When beta-cristobalite O2Si (I-42d, no. 122) (ε_[110] = -2%, uniaxial) is calculated with optB88-vdW, the energy relative to the unstrained structure is 0.687 meV atom⁻¹ and the σ (uniaxial, tension positive) is -0.814 GPa. We ran EAM (force field) on the Au-Al compound Au4Al3 (I4/mmm, no. 139) (+5.4% [110]/[001] shear strain) (remark: doubtful: it relaxed to a cell whose proportions differ from the given one's by over 8%) and found that its energy relative to the unstrained structure is 4.708 meV atom⁻¹ and its shear stress is 1.606 GPa. When Ag2GeLaSi (I4mm, no. 107) ((001)-plane biaxial strain: +2.4%) is calculated with SevenNet-0 (machine-learned potential), the energy relative to the unstrained structure is 6.208 meV atom⁻¹ and the average in-plane stress (σ_xx + σ_yy)/2 (tensile > 0) is 1.892 GPa. When YAlO3 (Imma) (-3% uniaxial strain along [100], other dimensions held) is calculated with PET-MAD-S 1.6 (machine-learned potential), the energy relative to the unstrained structure is 11.98 meV atom⁻¹ and the σ (uniaxial, tension positive) is -13.10 GPa. When the zinc oxide ZnO (R3m, no. 160) (ε_[0001] = +4.5%, uniaxial) is calculated with PBEsol+D3(BJ), the energy relative to the unstrained structure is 9.287 meV atom⁻¹ and the σ (uniaxial, tension positive) is 6.631 GPa. When the gallium oxide Ga2O3 (Pbcn, no. 60) (ε_[001] = -2%, uniaxial) is calculated with r2SCAN+rVV10, the energy relative to the unstrained structure is 3.799 meV atom⁻¹ and the σ (uniaxial, tension positive) is -6.590 GPa. We ran MACE-MPA-0+D3(BJ) (machine-learned potential) on defect zincblende P4Si3 ((110)-plane biaxial strain: -0.75%) and found that its energy relative to the unstrained structure is 1.086 meV atom⁻¹ and its average in-plane stress (σ_xx + σ_yy)/2 (tensile > 0) is -1.294 GPa. When half-Heusler RhSbZr ((110)-plane biaxial strain: +1.5%) is calculated with r²SCAN, the energy relative to the unstrained structure is 7.036 meV atom⁻¹ and the average in-plane stress (σ_xx + σ_yy)/2 (tensile > 0) is 3.594 GPa. We ran LDA on In4S3Se (Cm, no. 8) ((100)-plane biaxial strain: -0.5%) and found that its energy relative to the unstrained structure is 0.380 meV atom⁻¹ and its average in-plane stress (σ_xx + σ_yy)/2 (tensile > 0) is -0.471 GPa. When Al3AsNP (P3m1, no. 156) ((11-20)-plane biaxial strain: -0.5%) is calculated with GGA-PBEsol, the energy relative to the unstrained structure is 0.446 meV atom⁻¹ and the average in-plane stress (σ_xx + σ_yy)/2 (tensile > 0) is -0.872 GPa. When the indium gallium phosphide InGaP2 (P3m1, no. 156) (ε_[1-100] = -0.75%, uniaxial) is calculated with r²SCAN, the energy relative to the unstrained structure is 0.473 meV atom⁻¹ and the σ (uniaxial, tension positive) is -0.838 GPa. When the magnesium bismuth oxide MgBi2O6 (P42/mnm, no. 136) (ε_[001] = +1%, uniaxial) is calculated with PET-OMat-S+D3(BJ) (machine-learned potential), the energy relative to the unstrained structure is 0.791 meV atom⁻¹ and the σ (uniaxial, tension positive) is 1.932 GPa. We ran r²SCAN on BaSrO4 (Cmmm) (+0.5% biaxial strain in the (100) plane) and found that its energy relative to the unstrained structure is 0.365 meV atom⁻¹ and its average in-plane stress (σ_xx + σ_yy)/2 (tensile > 0) is 0.778 GPa. We ran r²SCAN on MgSe2Te3Zn4 (R3m, no. 160) (ε_[1-100] = -2%, uniaxial) and found that its energy relative to the unstrained structure is 2.178 meV atom⁻¹ and its σ (uniaxial, tension positive) is -1.275 GPa. When the Li-Zr-Rh-Sn compound LiZrRhSn (F-43m, no. 216) ((001)-plane biaxial strain: -1.5%) is calculated with GGA-PBEsol, the energy relative to the unstrained structure is 4.783 meV atom⁻¹ and the average in-plane stress (σ_xx + σ_yy)/2 (tensile > 0) is -3.055 GPa. We ran N12 on the silver zinc tin sulfide Ag2ZnSnS4 (Pc, no. 7) ((001)-plane biaxial strain: -0.75%) and found that its energy relative to the unstrained structure is 0.877 meV atom⁻¹ and its average in-plane stress (σ_xx + σ_yy)/2 (tensile > 0) is -0.664 GPa. When hexagonal Sb2Te (P-3m1) (+1.6% uniaxial strain along [1-100], other dimensions held) is calculated with HSE06+D3(BJ), the energy relative to the unstrained structure is 2.279 meV atom⁻¹ and the σ (uniaxial, tension positive) is 1.562 GPa. When NaGaO2 (I-42d) (-2% biaxial strain in the (100) plane) is calculated with GGA-PBEsol, the energy relative to the unstrained structure is 4.276 meV atom⁻¹ and the average in-plane stress (σ_xx + σ_yy)/2 (tensile > 0) is -2.715 GPa. When 2H-CuAlO2 (P63/mmc) (-0.8% biaxial strain in the (10-10) plane) is calculated with rigid-ion Morse (force field), the energy relative to the unstrained structure is 2.182 meV atom⁻¹ and the average in-plane stress (σ_xx + σ_yy)/2 (tensile > 0) is -4.569 GPa. When AsBiO6Sr (P312, no. 149) (biaxially strained by +2.4% in the (0001) plane, cell otherwise fixed) is calculated with r²SCAN, the energy relative to the unstrained structure is 16.25 meV atom⁻¹ and the average in-plane stress (σ_xx + σ_yy)/2 (tensile > 0) is 7.247 GPa. We ran r2SCAN+rVV10 on Al3BGaP5 (R3m, no. 160) ((0001)-plane biaxial strain: -1%) and found that its energy relative to the unstrained structure is 2.456 meV atom⁻¹ and its average in-plane stress (σ_xx + σ_yy)/2 (tensile > 0) is -2.139 GPa. We ran CHGNet 0.3.0 (machine-learned potential) on the Hf-Ta-Pt compound HfTaPt10 (C2/m, no. 12) ((001)-plane biaxial strain: -3%) and found that its energy relative to the unstrained structure is 8.694 meV atom⁻¹ and its average in-plane stress (σ_xx + σ_yy)/2 (tensile > 0) is -3.133 GPa. We ran PET-OMAD-S (machine-learned potential) on the silver copper aluminum oxide AgCuAl2O4 (P-6m2, no. 187) ((0001)-plane biaxial strain: +1%) and found that its energy relative to the unstrained structure is 2.234 meV atom⁻¹ and its average in-plane stress (σ_xx + σ_yy)/2 (tensile > 0) is 3.355 GPa. When Br2Cl4Cs2Hf (C2/m, no. 12) ((100)-plane biaxial strain: +2%) is calculated with r²SCAN, the energy relative to the unstrained structure is 1.794 meV atom⁻¹ and the average in-plane stress (σ_xx + σ_yy)/2 (tensile > 0) is 0.398 GPa. We ran r²SCAN on Ge2Sn3 (R3m, no. 160) ((0001)-plane biaxial strain: +4.5%) and found that its energy relative to the unstrained structure is 39.72 meV atom⁻¹ and its average in-plane stress (σ_xx + σ_yy)/2 (tensile > 0) is 4.319 GPa. When the barium telluride BaTe (Pm-3m, no. 221) (biaxially strained by -1.5% in the (001) plane, cell otherwise fixed) is calculated with vdW-DF-cx, the energy relative to the unstrained structure is 5.199 meV atom⁻¹ and the average in-plane stress (σ_xx + σ_yy)/2 (tensile > 0) is -1.620 GPa. We ran SevenNet-0 (machine-learned potential) on Fe2HfMn2Si4Zr (C222, no. 21) (+5.4% [010]/[001] shear strain) (remark: doubtful: it relaxed to a cell whose proportions differ from the given one's by over 8%) and found that its energy relative to the unstrained structure is 7.803 meV atom⁻¹ and its shear stress is 3.345 GPa. When the magnesium zinc oxide MgZnO2 (P-3m1, no. 164) (ε_[0001] = +1%, uniaxial) is calculated with PET-OMat-S (machine-learned potential), the energy relative to the unstrained structure is 0.799 meV atom⁻¹ and the σ (uniaxial, tension positive) is 2.610 GPa. We ran r²SCAN on O6SiSnZn2 (R3, no. 146) ((11-20)-plane biaxial strain: +1.2%) and found that its energy relative to the unstrained structure is 3.303 meV atom⁻¹ and its average in-plane stress (σ_xx + σ_yy)/2 (tensile > 0) is 4.428 GPa. We ran GGA-PBEsol on the vanadium cobalt silicide VCoSi (F-43m, no. 216) ((001)-plane biaxial strain: +1.6%) and found that its energy relative to the unstrained structure is 7.397 meV atom⁻¹ and its average in-plane stress (σ_xx + σ_yy)/2 (tensile > 0) is 5.745 GPa. When At3Ga2 (I41/amd, no. 141) ((110)-plane biaxial strain: +0.75%) is calculated with r²SCAN, the energy relative to the unstrained structure is 0.352 meV atom⁻¹ and the average in-plane stress (σ_xx + σ_yy)/2 (tensile > 0) is 0.192 GPa. When the gallium bismuth oxide GaBiO4 (Cmmm, no. 65) (+6.75% [100]/[001] shear strain) is calculated with SCAN, the energy relative to the unstrained structure is 11.04 meV atom⁻¹ and the shear stress is 4.323 GPa.